First-principles data

triclinic SbPS2Se2 in P1 by evGW0@r2SCAN → calculated min. direct gap 2.059 eV
TlPtSbO6 in P312 by vdW-DF2 (remark: doubtful: it includes the strain energy of another functional's geometry) → ΔEf -0.84 eV per atom
Sc6Zn4CdSi in Cmmm by r²SCAN → mean atomic volume 18.8 Å3/atom
tetragonal Fr2AsOF5 in I4mm by HSE → calculated band gap Eg 5.18 eV
tetragonal Rb2TeCl4Br2 in I4/mmm, ε_[110] = +0.8%, uniaxial by HSE → lattice parameter along the a axis 7.537 angstrom, unit cell dimension c 10.65 angstrom, calculated density 3.295 g/cm3, mean distance to the closest neighbouring atom 2.843 angstrom, minimum first-shell coordination distance d_min of Te 2.532 angstrom, distance from tellurium to the furthest atom in its first coordination sphere 2.697 angstrom
monoclinic C3ClN in P21/m, at p = 4.5 GPa by HSE06+D3 → distance from carbon to the furthest atom in its first coordination sphere 1.350 angstrom, volume strain εV -24.77 %
tetragonal Nb5Ba2O9 in P4/mmm, under biaxial strain of +1% in the (001) plane by GGA-PBEsol → calculated band gap Eg 0.00 eV
tetragonal Pu2SOF2 in P-4m2, ordering with P-4m2 symmetry, 33% of pairs unlike by HSE → maximum local spin moment 4.567 μB